DFT results

Cd2S2SeZn [P3m1] (under 1.5 GPa pressure) was studied in r2SCAN, where its orientationally averaged effective hole mass (harmonic average) equals 0.366 mₑ.
Within OFR2, Ti3NbCu2 [P4/mmm] (+2.4% biaxial strain in the (100) plane) is found to have a computed energy gap of 0.0 eV.
Within SevenNet-0 (machine-learned potential), IrMo8Nb4Rh3 [Cm] is found to have an average volume per atom of 16 Å^3/atom.
Within PBEsol, Ag6BiO8Sb [R3] (with the lattice vectors of Ag6BiAsO8) (remark: doubtful: it relaxed to a cell whose proportions differ from the given one's by over 8%) is found to have a near-Fermi-level density of states (DOS, window half-width ≈ 0.4 eV) of 0.428 states/eV per atom.
Mg6PtRh2 [P-3m1] (-1% equibiaxial strain in (0001)) was studied in PET-OMAD-S (machine-learned potential), where its total energy per atom referenced to zero strain equals 2.070 meV atom⁻¹ and its mean biaxial stress (tension positive) equals -2.034 GPa.
LuO4Ta [Cmc2_1] (uniaxial strain ε = +2% along [001]) was studied in r2SCAN, where its average electron effective mass equals 1.59 mₑ.
Within MACE-MPA-0 (machine-learned potential), IrNi2Sc4Zn [R-3m] is found to have a compression modulus of 107 GPa.
Ge3Si2Sn3 [Cm] (+1.5% equibiaxial strain in (001)) was studied in MACE-MPA-0 (machine-learned potential), where its average volume per atom equals 27 Å^3/atom.
Within HSE06, NpS [Pm-3m] is found to have a computed energy gap of 0.0 eV.
C8H9NSe [P-1] (under 1 GPa pressure) was studied in r²SCAN+D3(BJ), where its largest C–ligand distance in the first coordination shell equals 1.496 Å and its volume strain εV equals -8.063 %.
I4Rb2S [I4/mmm] was studied in PBEsol, where its static k value equals 8.
LaLi5 [F-43m] was studied in PET-OMAD-S (machine-learned potential) (remark: without LO-TO splitting), where its highest Γ-point phonon frequency equals 390 cm-1.